Simulation summary

Crystal; Case; Method; Remark; Energy relative to N on the surface [eV]
N at a subsurface interstitial site of Cu(111); N coverage 5.9 atoms/nm² (3 per cell), most weakly bound atom at its most stable subsurface site within 2.15 Å of the surface, the rest staying adsorbed; BEEF-vdW on rescaled rev-vdW-DF2 geometries; "the same calculation in rev-vdW-DF2 missed its lab check on pure metals; this atom moved to a lower site on the surface, so it may no longer be the most weakly bound; metastable, as a structure with a displaced host atom lies lower; reference state: metastable, as a structure with two adatoms bonded lies lower"; 0.43
N at a subsurface interstitial site of Rh(100); least strongly bound atom of the N adlayer (5.2 nm⁻², 3 per cell), lowest-energy site at a depth of 2.15 to 4.3 Å, other adatoms remaining on the surface; r2SCAN+rVV10 on rescaled rev-vdW-DF2 geometries; the same calculation in rev-vdW-DF2 missed its lab check on pure metals; 2.20